Computed values

[GGA-PBEsol] Sc₆AlN₇ (space group I4/mmm, No. 139), 6 GPa: atomic volume = 10.6 A^3/atom
[r²SCAN] HfMnCrO₆ (space group P312, No. 149), fixed TiMnCrO₆ cell: average distance from each atom to its closest neighbor = 1.876 Å, mean bond length between the Hf site and its 6 nearest neighbours = 2.037 Å
[PBEsol+U] CuZn₂P₂O₈ (space group P1̄, No. 2): maximum spin magnetic moment on a single atom = 0.700 μ_B
[r2SCAN-L] CrIrPd₆ (space group P4/mmm, No. 123) (remark: doubtful): calculated band gap = 0.00 eV
[GGA-PBEsol] SrAu₃Ni₂ (space group P6/mmm, No. 191): c13 = 95.64 GPa, c33 = 213.7 GPa, c44 = 61.13 GPa, maximum spin magnetic moment on a single atom = 0.120 μ_B, Poisson's ratio (Voigt–Reuss–Hill average) = 0.317, longitudinal acoustic velocity (polycrystalline average) = 3.975 km/s
[r²SCAN] Cs₂FeF₆ (space group P3̄m1, No. 164), spin-paired calculation: density of states within about 0.4 eV of the Fermi energy = 0.927 states/eV per atom
[GGA-PBEsol] FePt6Ag (space group P4/mmm): calculated density = 18.74 g cm⁻³, average distance from each atom to its closest neighbor = 2.713 Å, unit-cell edge length a = 3.898 Å, length of lattice vector c = 7.782 Å, mean bond length between the Ag site and its 12 nearest neighbours = 2.792 Å
[r²SCAN] Ba₃SrMg₄ (space group P4/mmm, No. 123), under uniaxial strain of +1.5% in the [001] direction: calculated band gap = 0.00 eV
[r2SCAN+rVV10] MgAlGaHfO₆ (space group R3, No. 146): ΔHf = -3.15 eV/atom
[r²SCAN] Y₂RePt₃Si₄ (space group P4̄m2, No. 115), (001)-plane biaxial strain: +3%: relative change in the (001) interplanar spacing = -2.831 %
[LDA] HfMnSe₄ (space group C2/m, No. 12) (remark: doubtful: it includes the strain energy of another functional's geometry): ΔHf = -0.75 eV/atom
[GGA-PBEsol] B₂PAs (space group R3m, No. 160), (101̄0)-plane biaxial strain: -2.4%: atomic volume = 12.1 A^3/atom
[rMS-RPBEl] HfTiW₂Si₄ (space group Pmmm, No. 47) (remark: doubtful: it includes the strain energy of another functional's geometry): ΔHf = -0.15 eV/atom
[GGA-PBEsol] CdZnSe₂ (space group Pmc2₁, No. 26): electron effective mass = 0.07 m0
[GGA-PBEsol] InAl₄As₄Sb (space group I4̄m2, No. 119), 8 GPa: median photon energy of the optical transitions = 4.203 eV
[r²SCAN] NbMn₂Ga (space group Fm3̄m, No. 225), fixed MoMn₂Ga cell: bulk elastic modulus = 124 GPa
[HSE] Sc2S3 (space group Fddd), -0.8% uniaxial strain along [001]: calculated band gap = 1.95 eV [experiment: unstrained Sc2S3 (Fddd): band gap = 2.8 eV]
[HSE] Sr₂Sc₂O₅ (space group P4/mmm, No. 123), (100)-plane biaxial strain: -2.25%: atomic volume = 14.1 A^3/atom
[PET-OMat-S (machine-learned potential)] Cu₂CaGeSe₄ (space group I4̄2m, No. 121): lowest zone-center optical phonon frequency (negative if imaginary) = 46.85 cm^-1
[LDA] Fe₂Co₅Ni₂Si (space group P4/mmm, No. 123): density of states within about 0.2 eV of the Fermi energy = 1.821 states/eV per atom
[r²SCAN] Rb₂NiBr₅ (space group I4mm, No. 107): ΔHf = -1.36 eV/atom
[r²SCAN] Pt₃Se₄ (space group C2/m, No. 12): ΔHf = -0.22 eV/atom
[PET-OMat-S (machine-learned potential)] Nb₃TiC₂N₂ (space group P3m1, No. 156): ΔHf = -0.89 eV/atom
[r²SCAN] TiFe₂Zn (space group P4/mmm, No. 123), fixed TiFe₂Cd cell (remark: doubtful): density of states within about 0.2 eV of the Fermi energy = 0.695 states/eV per atom, average band velocity magnitude at EF = 2.911 10⁵ m/s, degree of spin polarisation around EF = -40.86 %, maximum spin magnetic moment on a single atom = 2.916 μ_B
[HSEsol] Mn₄GeC₂As (space group P6̄m2, No. 187): calculated band gap = 0.00 eV
[GGA-PBEsol] SnB₂VO₆ (space group R3̄, No. 148): density of states within about 0.2 eV of the Fermi energy = 0.520 states/eV per atom, degree of spin polarisation around EF = 100 %, maximum spin magnetic moment on a single atom = 0.847 μ_B
[r²SCAN] Y₆N₅F (space group C2/m, No. 12), (001)-plane biaxial strain: -2%: unit-cell edge length a = 5.887 Å, cell length b = 10.19 Å, length of lattice vector c = 6.043 Å, calculated density = 6.034 g cm⁻³, average distance from each atom to its closest neighbor = 2.355 Å, shortest N–X distance (X in the first shell) = 2.310 Å
[rVV10] C₈H₂₆Al₂N₄ (space group P1̄, No. 2): calculated smallest direct gap = 3.599 eV
[HSE06+BSE] delafossite YCuO₂ (space group R3̄m, No. 166): binding energy Eb of the lowest-energy direct exciton = 0.934 eV, energy of the lowest optically active exciton = 3.462 eV, real part of the complex refractive index at 589 nm with excitonic effects = 2.353
[HSE12s] MoNi₇ (space group P6̄m2, No. 187), (0001)-plane biaxial strain: -0.5%: density of states within about 0.2 eV of the Fermi energy = 0.588 states/eV per atom, strain energy per atom = 0.691 meV/atom, mean in-plane normal stress in the tension-positive convention = -2.144 GPa
[HSE] GaInAl2N4 (space group C2/m): atomic volume = 9.6 A^3/atom
[M08-SO] perovskite CdTiO₃ (space group Pnma, No. 62): photon energy at which the absorption coefficient reaches 10 μm⁻¹ = 7.306 eV, reflectivity R(λ = 589 nm) = 11.82 %, index of refraction at 589 nm = 2.048, absorption index k at 589 nm = 0.000, index of refraction at 193 nm = 2.521, absorption index k at 193 nm = 0.000